DFT results

| Compound | Symmetry | Case | Method | Remark | Result |
|---|---|---|---|---|---|
| EuI2 | P21/c | 300 K | r²SCAN+rVV10 | - | lattice thermal conductivity 0.68 W/(m K); isotopically pure lattice thermal conductivity 0.68 W/(m K); lattice thermal conductivity in 100 nm grains 0.57 W/(m K); lattice thermal diffusivity 0.66 mm²/s; isochoric heat capacity 1.03 MJ/(m³ K); heat capacity weighted anharmonic linewidth percent of frequency 3.6 |
| SrCrVO5 | C2/c | 600 K | r²SCAN+U | - | lattice thermal conductivity 2.4 W/(m K); isotopically pure lattice thermal conductivity 2.4 W/(m K); lattice thermal conductivity in 100 nm grains 2.2 W/(m K); lattice thermal diffusivity 0.82 mm²/s; isochoric heat capacity 2.95 MJ/(m³ K); heat capacity weighted anharmonic linewidth percent of frequency 4.6 |
| Mn5O8 | C2/m | 600 K | r²SCAN+U | - | lattice thermal conductivity 6.5 W/(m K); isotopically pure lattice thermal conductivity 6.5 W/(m K); lattice thermal conductivity in 100 nm grains 4.9 W/(m K); lattice thermal diffusivity 1.8 mm²/s; isochoric heat capacity 3.61 MJ/(m³ K); heat capacity weighted anharmonic linewidth percent of frequency 2.3 |
| LiSrC3O3N3 | C2/c | 300 K | DFT (r2SCAN) | - | lattice thermal conductivity (a) 2.4 W/(m K); lattice thermal conductivity (b) 2.0 W/(m K); lattice thermal conductivity (c) 1.5 W/(m K) |
| Sr2Fe2OS2F2 | I4/mmm | 300 K | DFT (r2SCAN) | - | lattice thermal conductivity (a) 3.4 W/(m K); lattice thermal conductivity (b) 3.4 W/(m K); lattice thermal conductivity (c) 1.6 W/(m K) |
| In2Te5(I) | - | 600 K | r²SCAN+rVV10 | - | lattice thermal conductivity 0.69 W/(m K); isotopically pure lattice thermal conductivity 0.69 W/(m K); lattice thermal conductivity in 100 nm grains 0.59 W/(m K); lattice thermal diffusivity 0.59 mm²/s; isochoric heat capacity 1.17 MJ/(m³ K); heat capacity weighted anharmonic linewidth percent of frequency 5.0 |
| CrV(PO4)2F2 | P-1 | 600 K | r²SCAN+U | - | lattice thermal conductivity 4.8 W/(m K); isotopically pure lattice thermal conductivity 4.8 W/(m K); lattice thermal conductivity in 100 nm grains 4.1 W/(m K); lattice thermal diffusivity 1.5 mm²/s; isochoric heat capacity 3.10 MJ/(m³ K); heat capacity weighted anharmonic linewidth percent of frequency 3.0 |
| BaPr2MnS5 | I4/mcm | 300 K | DFT (r2SCAN) | - | lattice thermal conductivity (a) 1.3 W/(m K); lattice thermal conductivity (b) 1.3 W/(m K); lattice thermal conductivity (c) 1.1 W/(m K) |
| Ta2Si | I4/mcm | 600 K | DFT (r2SCAN) | metallic, and in good metals electrons carry most of the heat; by r2SCAN, their part is 21 W/(m K) at 300 K; the lattice part leaves out scattering by electrons, so may be too high | lattice thermal conductivity 20 W/(m K); isotopically pure lattice thermal conductivity 20 W/(m K); lattice thermal conductivity in 100 nm grains 12 W/(m K); lattice thermal diffusivity 7.9 mm²/s; isochoric heat capacity 2.51 MJ/(m³ K); heat capacity weighted anharmonic linewidth percent of frequency 0.46 |
| ordered Ge0.5Si0.5 | Pmma | 600 K | DFT (r2SCAN) | - | lattice thermal conductivity (a) 36 W/(m K); lattice thermal conductivity (b) 31 W/(m K); lattice thermal conductivity (c) 25 W/(m K) |
| KSi | I41/acd | at 300 K | DFT (r2SCAN) | - | lattice thermal conductivity 0.66 W/(m K); isotopically pure lattice thermal conductivity 0.66 W/(m K); lattice thermal conductivity in 100 nm grains 0.60 W/(m K); lattice thermal diffusivity 0.51 mm²/s; isochoric heat capacity 1.28 MJ/(m³ K); heat capacity weighted anharmonic linewidth percent of frequency 3.6 |
| pabstite (BaSnSi3O9) | - | 300 K | DFT (r2SCAN) | - | lattice thermal conductivity (a) 2.9 W/(m K); lattice thermal conductivity (b) 2.9 W/(m K); lattice thermal conductivity (c) 4.5 W/(m K) |